Simulation summary

| crystal | space group | system | method | remark | result |
|---|---|---|---|---|---|
| (0001) surface of AlN, three quarters of its topmost aluminum atoms capped by OH and the remainder by H2O, after exchanging 9.0 OH per square nanometer for bromine | - | removal of one surface atom as AlBr3(g), periodic surface cell, 1.00 nm² in area | HSE06//r2SCAN+rVV10 | not checked against measurements; a rebuilt layer, which a real surface needn't reach; an upper bound; the polar slab has an unscreened field; the starting surface has a lower form | removal energy of the most easily removed site found, with surface species providing any ligands 2.08 eV |
| a-HfO2 on a-InGa3Zn2O8 | - | O atom (bonded to 1 H at 0.97 Å and 1 In at 2.09 Å with an angle of 106°; bonded to the added H; 2.6 Å into the amorphous InGa3Zn2O8 from the interface) at a Ga vacancy with added 3 H (charge 0; 2.5 Å into the amorphous InGa3Zn2O8 from the interface) in a stack | PBEsol ΔSCF on HSE06 geometries | atoms' shifts narrowly missed their lab check; one small model of the interface | ΔBE (O 1s, same atom, with defect minus without) 0.69 eV; O 1s ΔBE, initial-state part (with defect minus without, same atom) 0.15 eV; final-state term of ΔEB(O 1s) relative to the same atom in the defect-free model 0.54 eV |
| divanadium nitride (V2N) | P-31m, no. 162 | Si diffusion via vacancies, occupying the V lattice site, associated with a missing V atom | PBEsol on r2SCAN geometries | not checked against measurements | Eb(solute–vacancy), with Eb > 0 for attraction 0.46 eV |
| CH3NC(CH2)N on the Al-terminated (100) surface of NiAl | - | - | rev-vdW-DF2 | this method missed its lab check | ΔEf (vs. CH4(g), NH3(g), H2(g)) 0.90 eV |